formula, space group, case, theory, remark, result
tetragonal K2SCl4Br2, "I4/m, tetragonal", -, hybrid DFT (HSE06), -, theoretical band gap 2.39 eV
monoclinic Al3GaN3P, "Cm, monoclinic", "+3% equibiaxial strain in (010), other strain components zero", hybrid DFT (HSE06), -, "density of states within about 0.2 eV of the Fermi level 0.025 states/eV per atom; energy relative to the unstrained cell 24.59 meV/atom; mean in-plane stress, positive in tension 9.585 GPa"
W2STeSe2, Cm, -, rVV10, doubtful: it relaxed to a cell whose proportions differ from the given one's by over 8%, mean electron effective mass 0.60 electron masses
tetragonal HgLi2S2, "I4/mmm, tetragonal", -, r2SCANh, -, theoretical band gap 1.80 eV